Computed values

| compound | space group | case | theory | calculated band gap [eV] |
|---|---|---|---|---|
| Mn₂ZnC(112̄0) surface | R3̄m | t_film = 8.4 Å | HSE06 | 0.00 |
| AgMnO₄(010) surface | P2₁/c | t_film = 12.5 Å | HSE12s | 1.64 |
| WCr(001) surface | Imma | t_film = 4.3 Å | HISS+SOC | 0.00 |
| NaCl-type NaH(001) surface | - | t_film = 7.2 Å | PBEsol | 3.17 |
| HfNb₂WN₄ | P6̄m2 | - | HSEsol | 0.00 |
| Fe₃As | Pm3̄m | - | HSEsol | 0.00 |
| Pb₅SnS₄Se₂(101̄0) surface | P3̄m1 | t_film = 3.6 Å | MS2 | 0.52 |
| LaPdAgSn₂ | P4/nmm | - | HSE06 | 0.00 |
| InAlAs2 | P3m1 | (11-20) surface, 8.3 Å film | HSE06 | 2.15 |
| SrGeSe₃(001) surface | C2/m | t_film = 9.4 Å | HSE06 | 2.60 |
| Ca₂Ag | Pnma | - | HSE06 | 0.00 |
| BaCuBiAs(100) surface | P4/nmm | t_film = 4.4 Å | HSE06 | 0.00 |
| ZnInAsSe(112̄0) surface | R3m | t_film = 4.2 Å | r2SCAN | 2.25 |
| Sn₂Zr₃Se₈(110) surface | C2/m | t_film = 20.0 Å | HSE06 | 1.31 |
| Zr2PtPdGa2 | P-6m2 | - | r2SCAN | 0.00 |
| NbWCo₄ | F4̄3m | - | PBEsol | 0.00 |
| Ti3Co3NiPtAl2 | Cm | - | r2SCAN | 0.00 |
| HfNiBi | Pmma | - | HSE06+D3(BJ) | 0.00 |
| Ta₂Nb₅(0001) surface | R3̄m | t_film = 13.3 Å | HSE06 | 0.00 |
| Sc₄FeCo₃ | - | film with its surfaces parallel to the (100) planes, ~9 Å thick ({110} of the parent cubic lattice), outermost Co replaced by Ru | HSE06 | 0.00 |
| La4PdPSe2 | P2/m | - | HSE06 | 0.00 |
| Zn₂ZrGe₂ | Cmcm | - | HISS | 0.00 |
| RhAl₆Ge₂ | P6̄2m | - | LDA | 0.00 |
| Cu₄Hf₂Se₅S | Pm | - | B1WC | 1.27 |